* SnGeSeTe (Pm): rev-vdW-DF2 (remark: doubtful: the gap is so narrow that the bands may be inverted) me* 0.22 m_e
* ScGaN2 (P3m1), (11-20) surface, 10.2 Å film: vdW-DF-C09 valence band maximum below the vacuum level 4.27 eV